First-principles data

crystal	case	theory	remark	share of the named motion in the band [%]
alpha-cristobalite SiO<sub>2</sub> (101) surface carrying 4.9 × 10¹⁴ single silanols/cm²	band of the torsion of OH bonded to Zr (one mode per cell) at the reacting site before the step Zr-O-H* + Hf(NMe2)4 → Zr-O-Hf(NMe2)3* + HNMe2 (earlier: ZrCl4 binds at O-H and loses Cl as HCl, then H2O replaces the grafted group's Cl with OH, releasing HCl (three times)), A<sub>cell</sub> = 1.6 nm²	r²SCAN+rVV10	less sure, as it couples to atoms that were held	74